CaCu2Se2 [C2/m] was studied in PBEsol, where its volume per atom equals 19 Å³ per atom.
trigonal Pb5CdS5Se [P3m1, #156] (uniaxial strain ∥ [0001]: -1%) was studied in r2SCAN, where its volume per atom equals 26 Å³ per atom.